[PET-OMat-S (machine-learned potential)] ordered Mg0.25Zn0.75S0.25Se0.75 (space group P3m1): c44 = 19.16 GPa, VRH Poisson's ratio = 0.313, isotropic aggregate VP = 4.458 km/s, shear sound speed (polycrystalline) = 2.328 km/s, ΘD (elastic) = 270.5 K
[MACE-MPA-0 (machine-learned potential)] LiAg3 (space group Pm-3m): isotropic aggregate VP = 3.437 km/s, shear sound speed (polycrystalline) = 1.719 km/s, ΘD (elastic) = 222.0 K
[HSE06] BiRuCeO (space group P4/nmm): electronic DOS in a window of about ±0.2 eV centered on the Fermi energy = 0.218 states/eV per atom, spin polarisation in the vicinity of the Fermi level = -4.96 %, max. atomic spin moment ms = 0.930 μB
[rVV10] krypton (space group Fm-3m): atomic volume = 42.0 Å³ per atom
[LDA] Li3BrI2 (space group Imm2) (remark: doubtful): direction-averaged hole mass mh (harmonic mean) = 1.103 m_e
[EAM (force field)] Cu4Pt2Ni (space group R3m): isotropic shear modulus μ (Hill approximation) = 42.66 GPa, VRH Young's modulus = 117.0 GPa, c11 = 211.1 GPa, c12 = 119.4 GPa, c13 = 110.2 GPa, c33 = 272.3 GPa
[HSE06] Ga4HgAs4S (space group R3m), (10-10) plane strained biaxially by +2.4%: computed bandgap = 0.72 eV
[r2SCAN] BiSr2I (space group Imma): direction-averaged hole mass mh (harmonic mean) = 0.272 m_e, ΔE relative to the R-3m configuration = 32.59 meV per atom
[HSE06] GdSc2ZnN (space group P4/mmm): electronic DOS in a window of about ±0.2 eV centered on the Fermi energy = 0.458 states/eV per atom, spin polarisation in the vicinity of the Fermi level = -33.20 %, isotropic shear modulus μ (Hill approximation) = 65.52 GPa, VRH Young's modulus = 160.8 GPa, c11 = 167.9 GPa, c12 = 90.44 GPa
[PBEsol] Ba2ZrHfO6 (space group P4/mmm): atomic volume = 14.4 Å³ per atom
[PET-MAD-S 1.6 (machine-learned potential)] B4PNSb2 (space group Pmm2): formation energy per atom = 0.38 eV atom⁻¹
[PBEsol] Al4LaY (space group F-43m): atomic volume = 20.9 Å³ per atom
[LDA (VWN)] MgCu2ZnO4 (space group Pmm2): electronic DOS in a window of about ±0.2 eV centered on the Fermi energy = 0.400 states/eV per atom, max. atomic spin moment ms = 0.000 μB
[mBJ] AlGeTaO6 (space group P4_2nm): direction-averaged hole mass mh (harmonic mean) = 1.797 m_e
[HSE06] Ni2CrHg5O8 (space group P4/mmm): magnetization M = 0.41 μB/atom
[rev-vdW-DF2] Bi7SbTe12 (space group Pm): computed bandgap = 0.34 eV